LaFe2Ge (space group P63/mmc) | LDA | electronic DOS in a window of about ±0.2 eV centered on the Fermi energy: 0.689 states/eV per atom | spin polarisation near the Fermi level: 1.12 % | largest atomic spin magnetic moment: 1.223 μB | MAE per atom (> 0 for easy axis): 0.043 meV atom⁻¹ | magnetocrystalline anisotropy energy density (positive for an easy axis): 0.385 MJ/m³ | orbital moment m_orb of the most strongly magnetic element: 0.020 μB
Au2In2Sb (space group P3m1), at 1 GPa | revTPSS | electronic DOS in a window of about ±0.2 eV centered on the Fermi energy: 0.397 states/eV per atom
AlTaNi₂ (space group P4/mmm) | PBEsol | electronic DOS in a window of about ±0.2 eV centered on the Fermi energy: 0.651 states/eV per atom | mean Fermi velocity ⟨vF⟩: 4.996 10⁵ m/s | G_Hill: 85.03 GPa | VRH-averaged elastic modulus E: 223.6 GPa | elastic constant C11: 269.2 GPa | elastic constant C12: 168.6 GPa
V₄Pd (space group Fmmm), pressure: 12 GPa | LDA | electronic DOS in a window of about ±0.2 eV centered on the Fermi energy: 1.176 states/eV per atom
NaSnTe₂ (space group I4/mcm) | vdW-DF-cx | electronic DOS in a window of about ±0.2 eV centered on the Fermi energy: 0.280 states/eV per atom
Co₂BiSbO₆ (space group R3̄), ferromagnetically ordered | optB88-vdW | electronic DOS in a window of about ±0.2 eV centered on the Fermi energy: 0.785 states/eV per atom | spin polarisation near the Fermi level: -99.98 % | largest atomic spin magnetic moment: 2.495 μB
hafnium metal (Hf) (space group Pm3̄n) | LDA | electronic DOS in a window of about ±0.2 eV centered on the Fermi energy: 2.363 states/eV per atom
Mn₂CoGe (space group P4/mmm) | HSE06 (remark: doubtful: it relaxed to a cell whose proportions differ from the given one's by over 8%) | electronic DOS in a window of about ±0.2 eV centered on the Fermi energy: 0.285 states/eV per atom | spin polarisation near the Fermi level: -10.47 % | largest atomic spin magnetic moment: 4.236 μB
Pt₄CuAl₃ (space group Pmmm), pressure: 1.5 GPa | r2SCAN | electronic DOS in a window of about ±0.2 eV centered on the Fermi energy: 0.245 states/eV per atom
Bi3S4 (space group R-3m), +0.8% biaxial strain in the (0001) plane | r2SCAN+D3(BJ) | electronic DOS in a window of about ±0.2 eV centered on the Fermi energy: 0.333 states/eV per atom | strain-induced change in total energy: 0.920 meV atom⁻¹ | mean in-plane stress (negative in compression): 0.784 GPa
Fe₇Ni (space group P2/m) | HSE06 | electronic DOS in a window of about ±0.2 eV centered on the Fermi energy: 0.311 states/eV per atom | spin polarisation near the Fermi level: -38.22 % | largest atomic spin magnetic moment: 3.003 μB
Ni₂Ag₆In (space group Immm) | PBEsol | electronic DOS in a window of about ±0.2 eV centered on the Fermi energy: 0.379 states/eV per atom | G_Hill: 38.55 GPa | VRH-averaged elastic modulus E: 105.2 GPa | Poisson's ratio (Voigt–Reuss–Hill average): 0.365 | longitudinal sound speed in the polycrystalline material: 4.176 km s⁻¹ | vt (polycrystal): 1.927 km s⁻¹